* Ge monovacancy near the interface between GeO₂ and Ge(001), 3.5 Å on the Ge side of interface 1, site bonded to 4 Ge atoms: HISS (remark: one site in one model; one charge is only metastable; the same calculation in HSE06 missed its lab check) -3/-4 trap level above the germanium valence band edge 1.30 eV
* V_O + 2H defect close to the Al₂O₃/Ge(001) interface, depth 0.4 Å into a-Al₂O₃ above interface 1, the upper Ge(001) face: TASK (remark: one site in one model; one charge is only metastable; the passivant doesn't stay bonded at the defect; the same calculation in HSE06 missed its lab check) 0/-1 trap level above the germanium valence band edge 2.00 eV, 0/-2 trap level above the germanium valence band edge 1.46 eV